Computed values

TiZr$_{2}$S$_{2}$Se$_{4}$ (C2/m, No. 12), (010) in-plane biaxial strain of +1.5% | rVV10 | lattice constant a 13.84 Å | lattice constant b 3.694 Å | lattice constant c 8.943 Å | density 4.591 g/cm³ | mean distance to the nearest neighbour 2.597 Å | shortest distance from Zr to its first shell of neighbours 2.571 Å